Simulation summary

Within HSE06 ΔSCF on r2SCAN+rVV10 geometries, an N atom (in C6H6N; bonded to H and C, and to Si of the surface) of reacted aniline (split into C6H6N (on Si) and H (on N)) on clean β-Si3N4(10-10) surface (surface coverage 0.76 nm⁻²) (remark: not checked against measurements; other products may be lower) is found to have a ΔE_B(N 1s) relative to N bound to 2 H and C in aniline vapor of -0.17 eV. An N atom (in C8H24N4Ta; bonded to 2 C and Ta; one of 2 alike) of reacted Ta(NMe2)5 (split into C8H24N4Ta (on Al and N) and C2H6N (on Al)) on bare (10-10) face of AlN (surface coverage 0.59 nm⁻²) was studied in PBEsol ΔSCF on r2SCAN+rVV10 geometries (remark: not checked against measurements; other products may be lower), where its ΔBE(N 1s) referenced to N with 2 C neighbors and one Ta neighbor in gaseous Ta(NMe2)5, 5-atom average equals 1.47 eV. An N atom (in C2H9N2Si; bonded to 2 C and Si; accepting an H bond from O) of the adsorbed product of the step O-SiH(NMe2)2* + NH3 → O-SiH(NH2)(NMe2)* + HNMe2 (earlier: SiH(NMe2)3 binds at O-H and loses NMe2 as HNMe2) on α-cristobalite SiO2(101) with 4.9 Q³ silanols/nm² (surface coverage 0.61 nm⁻²) was studied in r2SCAN ΔSCF on r2SCAN+rVV10 geometries (remark: not checked against measurements; the product may have lower forms), where its N 1s binding energy shift with respect to N bound to 2 C and one Si in gaseous tris(dimethylamino)silane equals 0.63 eV, its initial-state term of the nitrogen 1s core-level shift (CLS), taking nitrogen bonded to 2 C and Si in an isolated SiH[N(CH₃)₂]₃ molecule as zero equals 1.22 eV and its screening part of the nitrogen 1s chemical shift, ref. N bound to 2 C and Si in gaseous 3DMAS equals -0.59 eV. An N atom (in C4H12N2Sn; bonded to 2 C and Sn, and to Hf of the surface) of the adsorbed product of the step O-H* + O-Sn(NMe2)3* → (O)2Sn(NMe2)2* + HNMe2 (earlier: Sn(NMe2)4 binds at O-H and loses NMe2 as HNMe2) on hydroxylated (-111) surface of monoclinic HfO2 with 2.3 terminal and 2.3 bridging OH groups per nm² (surface coverage 0.76 nm⁻²) was studied in r2SCAN ΔSCF on r2SCAN+rVV10 geometries (remark: not checked against measurements; the product may have lower forms), where its nitrogen 1s binding energy minus that of nitrogen bonded to 2 carbon atoms and one tin atom in gaseous Sn(NMe2)4 equals 0.27 eV, its initial-state N 1s binding-energy shift vs. N bound to 2 C and Sn in gas-phase TDMASn equals 1.62 eV and its ΔE_FS, final-state part of the N 1s CLS referenced to N bound to 2 C and Sn in gaseous Sn(N(CH3)2)4 equals -1.35 eV. Within HSE06 ΔSCF on r2SCAN+rVV10 geometries, an N atom (in C9H17HfN2; bonded to 2 C and Hf; one of 2 alike) of reacted HfCp(NMe2)3 (split into C9H17FHfN2 (with F from the slab, with no bond to the surface) and C2H6N (on Si)) on Si(100)-(2×1), with one F on each dimer atom (coverage 0.85 per nm²) (remark: not checked against measurements; other products may be lower) is found to have a N 1s core-level shift (CLS) vs. N bonded to 2 C and Hf in gas-phase CpHf(NMe2)3, averaged over 3 such atoms of 0.60 eV. An N atom (bonded to 3 Si at 1.70 to 1.86 Å; 1.9 Å from the defect's centre; 3.6 Å into the amorphous Si3N4 from the interface at the N face (000-1) of Al0.25Ga0.75N) at a Si dangling bond (backed by three N) (charge -1; 5.2 Å into the amorphous Si3N4 from the interface at the N face (000-1) of Al0.25Ga0.75N) in a stack of Si3N4 on the polar faces of Al0.25Ga0.75N was studied in PBEsol ΔSCF on HSE06 geometries (remark: atoms' shifts narrowly missed their lab check; one small model of the interface; includes this model's interface dipole), where its N 1s BE shift (reference: mean line position inside defect-free Al0.25Ga0.75N) equals -1.21 eV, its initial-state contribution to the N 1s core-level shift relative to the mean line position inside defect-free Al0.25Ga0.75N equals -1.65 eV and its final-state contribution to the N 1s binding-energy shift relative to the mean line inside defect-free Al0.25Ga0.75N equals 0.44 eV.